Within r2SCAN, the I_2 stacking fault on (0001) in GaN in P6_3mc (remark: this method missed its lab check) is found to have a fault energy of 52.3 mJ/m² and a fault energy before relaxation of 52.7 mJ/m².
the reaction CH3C(C)O* + O* → CH2C(C)O* + OH* on Mo(321) was studied in r²SCAN+rVV10//rev-vdW-DF2 (remark: not checked against measurements), where its reaction energy (each species adsorbed separately) equals 0.63 eV.
Within r2SCAN, an O atom (neighbours Zn at 1.89 Å (which has 5 O), Zn at 2.06 Å (5 O), In at 2.14 Å (5 O), In at 2.47 Å (5 O); 2.85 Å from the defect) at interstitial H (charge -1; as H on metal; nearest metals In at 1.8 Å, In at 1.9 Å, Ga at 2.8 Å, In at 3.4 Å and Ga at 3.5 Å) in a-In–Ga–Zn–O with cation ratio In:Ga:Zn = 2:1:1 (remark: such values missed their lab check; a learned potential made the glass; usually not the lowest form at this charge) is found to have a quadrupole coupling C_Q of ¹⁷O of 2.20 MHz and a field-gradient asymmetry η of 0.38.
gaseous FeH(CO)2 (name: dicarbonylhydridoiron) was studied in ωB97M-V//ωB97X-D3(BJ) (remark: a ground state's spin is unsure; a structure keeps a stray imaginary mode), where its change in the cation's energy on relaxing from the neutral's geometry equals -0.61 eV.
Within transition-state theory on HSE06-D3(BJ)//r²SCAN+rVV10, the reaction RuO4 → RuO4* (in which the surface's Si-N bond parts) at a full inhibitor layer of benzotriazole (bound by benzotriazole + NH2* → C6H4N3* + NH3; 3.4 per nm²) on a-Si3N4 with 4.3 NH2/nm² and 4.3 NH/nm² (1.16 nm² cell, gas at 10 Pa) (remark: not checked against measurements; a structure isn't fully relaxed; from a constrained structure, not a true saddle; its edge-sharing tetrahedra may be unusually reactive; one patch of a glass that a learned potential made; the slab has a lower form; with estimated vibrations) is found to have a log10 of the rate constant of the reaction from the adsorbed state in s⁻¹ (250 °C) of -15.8.
An H atom (neighbours In at 1.97 Å (which has 5 O), In at 2.00 Å (4 O); nearest O at 2.50 and 2.54 Å) at an O vacancy holding two H (charge 0; as two H on metals; the missing O was bonded to 1 In and 2 Ga; nearest metals Ga at 1.9 Å, In at 2.4 Å, In at 3.1 Å, Ga at 3.3 Å and Ga at 3.4 Å) in amorphous In-Ga-O with In:Ga = 1:2 was studied in HSE06 on r²SCAN geometries (remark: such values missed their lab check, which had only other elements; a learned potential made the glass; includes a lasting rearrangement of the glass; the sign means little, as η is near 1), where its quadrupole coupling C_Q of ²H equals -0.029 MHz and its field-gradient asymmetry η equals 0.95.
Within rev-vdW-DF2//r²SCAN+rVV10, the reaction SiH2Cl2(g) → SiHCl2* + H* (dissociative adsorption) at the two atoms of one dimer (bare Si and bare Si) on clean Si(001)-(2×1) surface with one Sb substituted just below the reaction site (2.36 nm² cell) (remark: not checked against measurements) is found to have an adsorption energy before reaction (negative if bound) of -0.30 eV and a reaction energy (from the separated reactants to the product) of -1.91 eV.
HfCl4 on the (101) surface of α-cristobalite SiO2 carrying 4.9 Cl atoms per nm² (coverage 0.61 per nm², intact) was studied in CCSD(T)-corrected RPA+rSE//r²SCAN+rVV10 (remark: not checked against measurements), where its adsorption energy (negative if bound) equals -0.37 eV.
Within LAK on r²SCAN geometries, a Ga atom (bonded to 5 O at 1.92 to 2.05 Å) in amorphous Ga2O3 (defect-free, quenched sample 4) (remark: such values missed their lab check; a learned potential made the glass; the sign means little, as η is near 1) is found to have a quadrupole coupling C_Q of ⁷¹Ga of -19.5 MHz.
Within B2GP-PLYP-D3(BJ)//ωB97X-D3(BJ), the gas-phase dissociative ionization e⁻ + CuCp(PH3) → CuCp + PH3⁺ + 2 e⁻ (remark: not checked against measurements) is found to have a thermochemical threshold energy at 0 K of 11.63 eV.
the aqueous reaction HCl + In(OH)2(OInF(OH)(H2O))(H2O) → InFCl(OH)(H2O) + In(OH)3(H2O) (undissociated molecules at 1 mol/L in pure water, no explicit solvent) was studied in ωB97M-V/C-PCM//B3LYP-D4 (remark: checked against only a few measurements), where its Gibbs energy of reaction at 25 °C equals -44.5 kJ/mol.
Within scalar-relativistic r²SCAN, a neutral B atom interacting with a second neutral B atom in vacuum (lowest electronic state found, classical scattering by the repulsive part of the potential, by centre-of-mass energy) (remark: not checked against measurements) is found to have a momentum-transfer cross section (at 100 eV) of 0.964 Å², a momentum-transfer cross section (at 300 eV) of 0.403 Å², a momentum-transfer cross section (at 1000 eV) of 0.136 Å² and a momentum-transfer cross section (at 3000 eV) of 0.0384 Å².
Within r²SCAN+rVV10, a slab model of the orthorhombic Pca21 Hf0.5Zr0.5O2 (001) surface (free-standing, 2 cation layers) (polar axis c, Hf and Zr in alternate planes, bare, faces named by its polarization as cut) (remark: not checked against measurements; the film left that phase as it relaxed, and what it became depends on the search) is found to have an excess stress per face along the cell's 5.04 Å edge (positive if tensile) of 0.66 N/m, an excess stress per face perpendicular to the cell's 5.04 Å edge (positive if tensile) of 1.47 N/m and a magnitude of the shear excess stress per face along the cell's 5.04 Å edge of 4.82 N/m.
Within PBE0-D3(BJ)//ωB97X-D3(BJ), the gas-phase dissociation ZrMe4 → ZrMe3 + CH3 (remark: not checked against measurements) is found to have a bond dissociation energy at 0 K of 3.12 eV.
Within rev-vdW-DF2, Ni(tmeda)Cl2 adsorbed on Al/Ni-terminated NiAl(110) precovered with 6.1 Cl per nm² (1.64 nm² cell, tmeda: tetramethylethylenediamine) (remark: the search may have missed a lower arrangement of the layer) is found to have a shortest bond from adsorbate Cl to surface Al of 2.33 Å, a longest Ni-N bond length within the adsorbate of 2.04 Å, a longest C-N bond length within the adsorbate of 1.49 Å, a C-C bond length within the adsorbate of 1.51 Å and a longest Ni-Cl bond length within the adsorbate of 2.28 Å.
Within RPBE on r²SCAN+rVV10 geometries, isolated Co atom on defective free-standing ML 1T-TiS2 (one V_S, upper S sublayer) (remark: not checked against measurements) is found to have a barrier to pass through the sheet from where it lands (from above) of 1.54 eV, a barrier to pass through the sheet from where it lands (from below) of 1.96 eV and a barrier to pass through the sheet from its deepest site of 2.12 eV.
The F_C–P_C pair in 4H-CSi (4H polytype, charge +2, on the C site with 4 Si at 1.89 Å, atom: F with 2 Si at 1.80 to 1.82 Å, part of the defect) was studied in PBEsol ΔSCF on r²SCAN geometries (remark: such values missed their lab check, which had only other elements), where its core-level F 1s binding-energy shift (relative to F on C's site at charge +1) equals 0.39 eV.
Ge_Hf in HfO4Si in I4_1/amd (in its lowest form at each charge) was studied in DD-r²SCAN (remark: not checked against measurements), where its relaxation volume (charge -2, Fermi level at the valence band top) equals 11.2 Å³, its relaxation volume (charge -2, Fermi level at the conduction band bottom) equals 3.4 Å³, its slope of the formation energy with tensile biaxial strain in the (001) plane (charge -2, Fermi level at the valence band top) equals -208 meV/% and its slope of the formation energy with tensile strain under uniaxial stress along [100] (charge -2, Fermi level at the valence band top) equals -99 meV/%.
The reaction BuSH → SBu* + H* (by S-H scission; BuSH = butanethiol) on amorphous HfO2 with 6.7 F per nm² (1.19 nm² cell) was studied in r²SCAN+rVV10 (remark: not checked against measurements; one patch of a glass that a learned potential made; the slab has a lower form), where its reaction energy (from the separated reactants to the adsorbed products) equals -0.60 eV.
the gas-phase dissociative electron attachment e⁻ + allyl → C2H3⁻ + CH2 (parent molecule: allyl radical) was studied in PBE0-D3(BJ)//ωB97X-D3(BJ) (remark: not checked against measurements), where its thermochemical threshold energy at 0 K equals 4.81 eV.
Within r²SCAN+rVV10, AlN, layered hexagonal, buckling suppressed by constraint, La dopant on 8.33% of cation sites (clamped to the wurtzite phase's (0001) plane at -1% biaxial strain, one quasi-random Al44La4N48 cell) is found to have an effective coordination number of Al of 3.4, a mean bond length of Al of 1.821 Å, an effective coordination number of La of 3.4, a mean bond length of La of 2.242 Å, an effective coordination number of N of 3.2 and a mean bond length of N of 1.820 Å.
Within ωB97M-V/SMD//B3LYP-D4, aqueous-phase Si–O bond scission in the SiO2 cluster model Si(OH)3-OSiH3 by CH3COOH (3 further explicit waters, etchant at 1 mol/L, associative path) (remark: this method missed its lab check; the change with temperature is unreliable) is found to have a Gibbs energy barrier at 80 °C (largest rise from the reactants or any minimum reached first) of 91.7 kJ/mol and a log10 of the Eyring rate per bond in s⁻¹ (80 °C, 1 mol/L of etchant) of -0.7.
Within PBEsol, an atomic H adsorbate on the (0001)-oriented surface of Ru in P6_3/mmc (unreconstructed, with the A step (close-packed, with a square microfacet), on the vicinal (01-19) surface with terraces 10.5 Å wide on average, between A and B steps in turn, one H per 8.1 Å of step, with H at the step, in an hcp hollow, bonded to 2 Ru of the step's foot and 1 Ru of the terrace) is found to have a height above the unrelaxed step edge of -1.08 Å, an offset from the unrelaxed step edge towards the lower terrace of 2.38 Å and a shortest H-Ru distance of 1.88 Å.
Ag2BaSn2 in I4/mmm (r2SCAN structure) was studied in HSE06 + Boltzmann transport with a constant mean free path (remark: the same calculation in r2SCAN missed its lab check), where its apparent carrier density from the size of the mean Hall coefficient at 295 K equals 14.1 ×10²² cm⁻³ and its Hall mobility at 295 K per nm of mean free path equals 0.267 cm²/(V s).
the Al + Hf system (two neutral atoms in free space) (lowest electronic state found, relative to the separate atoms) was studied in scalar-relativistic ωB97M-V (remark: not checked against measurements; lacks spin-orbit coupling, which matters here), where its interaction energy (0.9 Å apart) equals 174.6 eV, its interaction energy (1 Å apart) equals 114.9 eV, its interaction energy (1.1 Å apart) equals 75.66 eV, its interaction energy (1.2 Å apart) equals 49.59 eV, its interaction energy (1.3 Å apart) equals 32.51 eV and its interaction energy (1.4 Å apart) equals 21.47 eV.
gaseous SeI4⁻ (doublet, rearranged, anion of: selenium tetraiodide) was studied in ωB97X-D3(BJ), where its Hirshfeld charge on the Se atom equals 0.00 e, its least positive Hirshfeld charge on one I atom equals -0.32 e, its most positive Hirshfeld charge on one I atom equals -0.18 e, its Hirshfeld spin population on the Se atom equals 0.01, its lowest Hirshfeld spin population on one I atom equals 0.00 and its highest Hirshfeld spin population on one I atom equals 0.50.
Within ωB97M-V//ωB97X-D3(BJ), the gas-phase dissociation SrCp⁺ → Sr + Cp⁺ (remark: not checked against measurements) is found to have a dissociation energy at 0 K of 6.40 eV.
Within LAK on r²SCAN geometries, an O atom (bonded to 2 In, 1 Ga and 1 Zn; 2.90 Å from the defect) at interstitial H (charge +1; as a hydroxyl; nearest metals Zn at 2.3 Å, Zn at 2.3 Å, Zn at 2.6 Å, Zn at 2.6 Å and In at 2.8 Å) in InGaZnO4 in the amorphous state (remark: such values missed their lab check; a learned potential made the glass) is found to have a quadrupole coupling C_Q of ¹⁷O of -1.98 MHz.
Within HSE06 on r²SCAN geometries, an O atom (bonded to 3 In; to 4 In without the defect; 2.36 Å from the defect) at an O vacancy holding two H (charge +2; as one H on metal and a hydroxyl; the missing O was bonded to 2 In and 1 Zn; nearest metals In at 1.9 Å, Zn at 2.3 Å, In at 2.6 Å, Ga at 2.9 Å and Ga at 3.3 Å) in a-In–Ga–Zn–O with cation ratio In:Ga:Zn = 3:2:1 (remark: such values missed their lab check; a learned potential made the glass) is found to have a quadrupole coupling C_Q of ¹⁷O of 4.69 MHz.
The etch reaction HfF4(s) + HNMe2(g) → HfF3(NMe2)(g) + HF(g) of bulk crystalline HfF4 in C2/c was studied in RPBE//r²SCAN+rVV10 (remark: only r2SCAN+rVV10 has a lab check's verdict), where its overall reaction energy per atom removed equals 1.66 eV.
The reaction Si-O + HF → Si-F + H-O of one molecule with one Si-O bond in borosilicate glass with four B to 15 Si (modelled as Si30B8O72) (at one 1.63 Å bond picked as typical, with the attacked Si bonded to 4 O, and the leaving O to 2 Si at an angle of 124° to the bond, in the product) was studied in r²SCAN+rVV10 (remark: the glass is a bond-switching model), where its Bader charge of the attacked Si equals 3.27 e, its Bader charge of the leaving O equals -1.44 e, its Bader charge of the molecule's F equals -0.86 e and its Bader charge of the transferred H equals 0.65 e.
gaseous Si(NMe2)3 was studied in PBE0-D3(BJ), where its dipole moment equals 0.96 D, its HOMO energy equals -4.45 eV, its calculated HOMO-LUMO gap equals 3.30 eV, its zero-point energy equals 650.1 kJ/mol, its standard entropy at 298 K equals 510 J/(mol K) and its harmonic wavenumber of the strongest infrared band equals 2982 cm-1.